Computed values

r2SCAN+rVV10 gives amorphous Al51Hf25Zr24 oxide (remark: a learned potential made the glass) a density ρ of 5.732 g/cm^3, a modulus of elasticity of 160 GPa, an average cation coordination number of 5.60, an average bond length of 1.996 angstrom and a formation energy of -3.47 eV/atom.
r2SCAN+rVV10 gives a-Si₀.₆₂Mg₀.₂₉B₀.₀₉Ox (remark: a learned potential made the glass) a density ρ of 2.512 g/cm^3, a modulus of elasticity of 73.6 GPa, an average cation coordination number of 4.16, an average bond length of 1.749 angstrom and a formation energy of -2.93 eV/atom.
r²SCAN predicts that a-In₀.₅₉Si₀.₂₈Ga₀.₁₃Ox (remark: a learned potential made the glass) has a static relative permittivity ε_r of 11.9.
r2SCAN+rVV10 gives a-As–Sb–Te–Se (25 at.% As, 15 at.% Sb, 35 at.% Te and 25 at.% Se) (remark: a learned potential made the glass) a density ρ of 5.261 g/cm^3, a modulus of elasticity of 18.4 GPa, a ⟨CN⟩ of 2.48, an average bond length of 2.648 angstrom and a formation energy of 0.00598 eV/atom.
r²SCAN predicts that a-Zn₀.₅₆Ge₀.₂₈Sn₀.₁₁Al₀.₀₅Ox (remark: a learned potential made the glass) has a static relative permittivity ε_r of 12.5.
r2SCAN with HSE06's shift predicts that a-Si-B-Mg-O-N (cation ratio Si:B:Mg = 50:27:23, N/(N+O) = 0.1) (remark: a learned potential made the glass) has a calculated Tauc band gap of 6.05 eV and a RI at 633 nm of 1.569.
r2SCAN+D3 predicts that a-Ge–As–S (20 at.% Ge, 24 at.% As and 56 at.% S) (remark: a learned potential made the glass) has a formation energy of -0.173 eV/atom.
r²SCAN gives amorphous As27Sb20Si8Se45 (remark: a learned potential made the glass) a static relative permittivity ε_r of 14.6.
HSE06 predicts that a-Ge–Si–Te (18 at.% Ge, 6 at.% Si and 76 at.% Te) (remark: a learned potential made the glass) has a calculated bandgap energy with band tails omitted of 1.27 eV.
r2SCAN with HSE06's shift gives a-Ta₀.₅Bi₀.₄₅Ti₀.₀₅Ox (remark: a learned potential made the glass) a calculated Tauc band gap of 4.07 eV and a RI at 633 nm of 2.263.
r2SCAN with HSE06's shift predicts that a-Ge–Te–Se–S (15 at.% Ge, 44 at.% Te, 5 at.% Se and 36 at.% S) (remark: a learned potential made the glass) has a RI at 1550 nm of 3.300.
r2SCAN+rVV10 predicts that a-Hf-Al-O-N (cation ratio Hf:Al = 80:20, N/(N+O) = 0.5) (remark: a learned potential made the glass) has a density ρ of 9.020 g/cm^3, a modulus of elasticity of 171 GPa, an average cation coordination number of 5.60, an average bond length of 2.093 angstrom and a formation energy of -2.61 eV/atom.
a learned potential predicts that a-Si–As–Te–S (18 at.% Si, 27 at.% As, 26.4 at.% Te and 28.6 at.% S) has a density ρ of 3.520 g/cm^3, an atomic number density of 31.11 atoms/nm³ and a ⟨r⟩ of 2.661.
r²SCAN gives a-Al₀.₄₀₅Si₀.₃₃₅La₀.₂₆Ox (remark: a learned potential made the glass) a formation energy of -3.234 eV/atom.
r²SCAN gives amorphous Sb25Ge10Se55Te10 (remark: a learned potential made the glass) a static relative permittivity ε_r of 20.4.
r2SCAN with HSE06's shift predicts that a-As–Sb–S (8 at.% As, 60 at.% Sb and 32 at.% S) (remark: a learned potential made the glass) has a RI at 1550 nm of 4.596.
r²SCAN predicts that amorphous silicon-boron-nitrogen (16 at.% Si, 34 at.% B and 50 at.% N, density 3.116 g/cm³) (remark: a learned potential made the glass) has a static relative permittivity ε_r of 9.86.
r2SCAN+rVV10 predicts that a-SiPOx (Si:P = 83:17) (remark: a learned potential made the glass) has a density ρ of 2.329 g/cm^3, a modulus of elasticity of 60.8 GPa, an average cation coordination number of 4.02, an average bond length of 1.611 angstrom and a formation energy of -2.82 eV/atom.
r2SCAN with HSE06's shift gives amorphous Hf50Nb50 oxide (remark: a learned potential made the glass) a calculated Tauc band gap of 4.20 eV and a RI at 633 nm of 2.123.
r2SCAN+rVV10 predicts that a-La₀.₆₂Ti₀.₂₆Nb₀.₁₂Ox (remark: a learned potential made the glass) has a density ρ of 5.499 g/cm^3, a modulus of elasticity of 78.4 GPa, an average cation coordination number of 6.40, an average bond length of 2.316 angstrom and a formation energy of -3.57 eV/atom.
r²SCAN gives a-Ag–Sb–Se (5 at.% Ag, 45 at.% Sb and 50 at.% Se) (remark: a learned potential made the glass) a static relative permittivity ε_r of 27.7.
r²SCAN gives amorphous Sn72In28 oxide (remark: a learned potential made the glass) a static relative permittivity ε_r of 16.3.
r2SCAN with HSE06's shift gives a-La₀.₅Sr₀.₃₂Zr₀.₁₈Ox (remark: a learned potential made the glass) a calculated Tauc band gap of 4.89 eV and a RI at 633 nm of 2.010.
r2SCAN with HSE06's shift predicts that a-Ge–Te–Se (9 at.% Ge, 82 at.% Te and 9 at.% Se) (remark: a learned potential made the glass) has a RI at 1550 nm of 4.396.